Simulation summary

compound & space group & system & functional & remark & net magnetic moment μ [μB/atom] \\
\hline
(010) LiPrO2 surface & P21/c & 6.0 Å film & PBEsol+SOC & - & 0.49 \\
(100) CrRh3 surface & I4/mmm & 5.6 Å film & TASK & doubtful & 0.43 \\
RuNi5 & Pmmn & (010) surface, 11.2 Å film & r2SCAN & - & 0.94 \\
(001) Pt2Ni surface & I4/mmm & 11.0 Å film & PBEsol & - & 0.52 \\
Fe2CoPdNi2 & - & thin film exposing the (100) face, about 11 Å thick (on the ordered crystal's own axes), with Ir for the outermost Ni & HSE12s & - & 1.84 \\
(100) MnPd2Ga surface & I4/mmm & 7.9 Å film & PBEsol & - & 1.08 \\
TaAu & - & (101) film, about 12 Å thick ({111} on the underlying cubic axes), with V for the outermost Ta & HSE06 & - & 0.69 \\
(0001) VSn2 surface & P6222 & 4.9 Å film & PBEsol & - & 0.94 \\